* ScTi3Co8 [R3m]: MACE-MPA-0 (machine-learned potential) E_f -0.3 eV atom⁻¹
* Ti2Co4Al3 [P-3m1]: r2SCAN E_f -0.5 eV atom⁻¹
* Ga5Fe4Si3 [C2, no. 5]: r2SCAN (remark: doubtful: it includes the strain energy of another functional's geometry) E_f 0.1 eV atom⁻¹
* LuSr2AsO6 [C2/m, no. 12]: PBEsol E_f -2.7 eV atom⁻¹
* In5NPSb3 [Cm, no. 8]: SevenNet-l3i5 (machine-learned potential) E_f 0.0 eV atom⁻¹
* Ti3Ba4O10 [I4/mmm, no. 139]: PBEsol E_f -3.2 eV atom⁻¹
* ZnAl2SnO6 [R3], R3 order with 77% unlike pairs: LDA (remark: doubtful: it includes the strain energy of another functional's geometry) E_f -2.6 eV atom⁻¹
* NaCrS2 (sodium thiochromite) [P-3m1, no. 164]: PBEsol E_f -0.9 eV atom⁻¹
* Co3ZrTi2 [P4/mmm, no. 123]: LDA E_f -0.4 eV atom⁻¹
* YFe3Ni2 [P6/mmm]: PET-OMat-S (machine-learned potential) E_f -0.1 eV atom⁻¹
* Cu6LuS8 [Fm-3m, no. 225]: HSE06 E_f -0.4 eV atom⁻¹
* AlTaHf5C3 [P3m1, no. 156]: r2SCAN E_f -0.6 eV atom⁻¹
* MoFeB2 [Amm2, no. 38]: PBEsol E_f -0.4 eV atom⁻¹
* Al2LuYO6 [P4/mmm, no. 123]: OFR2 E_f -3.3 eV atom⁻¹
* Ir2Sc4Mg [R-3m, no. 166]: rMS-RPBEl E_f -0.6 eV atom⁻¹
* KNaAl2Ge2 [P4mm]: optB86b-vdW E_f -0.2 eV atom⁻¹
* ordered Sr0.5Ca0.5As2 [C2/m, no. 12]: AM05 (remark: doubtful: it includes the strain energy of another functional's geometry) E_f -0.6 eV atom⁻¹
* Co2PtNi2Al5 [Amm2]: vdW-DF-cx (remark: doubtful: it includes the strain energy of another functional's geometry) E_f -0.7 eV atom⁻¹
* Al2Co2Si [P-3m1, no. 164]: HSE06 E_f -0.3 eV atom⁻¹
* Ni2Ir3GeSi4 [Amm2, no. 38]: SevenNet-0 (machine-learned potential) E_f -0.5 eV atom⁻¹
* TlCs2As [Amm2, no. 38]: HSE06 E_f -0.3 eV atom⁻¹
* NbTiSe2Te2 [P3m1, no. 156]: LDA (remark: doubtful: it includes the strain energy of another functional's geometry) E_f -0.8 eV atom⁻¹
* alpha-Sn4Ir: rev-vdW-DF2 (remark: doubtful: it includes the strain energy of another functional's geometry) E_f -0.2 eV atom⁻¹
* NiRhV2 [P4/mmm, no. 123]: PET-OMat-S (machine-learned potential) E_f -0.2 eV atom⁻¹
* MoZr3C4 [I4/mmm, no. 139]: PBEsol E_f -0.7 eV atom⁻¹
* CdCu2SiS2Se2 [C2, no. 5]: PET-OMat-S (machine-learned potential) E_f -0.4 eV atom⁻¹
* TaCo6Si4 [P-6m2, no. 187]: PET-OMat-S (machine-learned potential) E_f -0.5 eV atom⁻¹
* ordered In2SSe1.5Te0.5 [Pm, no. 6]: r2SCAN+rVV10 (remark: doubtful: it includes the strain energy of another functional's geometry) E_f -0.6 eV atom⁻¹
* Cu2GdP2 [I4/mmm, no. 139]: HSE06 (remark: doubtful: it includes the strain energy of another functional's geometry) E_f -0.7 eV atom⁻¹
* RuBaN3 [Pmc21, no. 26]: TPSS (remark: doubtful: it includes the strain energy of another functional's geometry) E_f -0.2 eV atom⁻¹
* Au4Si [I-42m, no. 121]: PET-OMat-S (machine-learned potential) E_f 0.0 eV atom⁻¹
* U2Mo [I4/mmm]: HSE06 E_f 0.1 eV atom⁻¹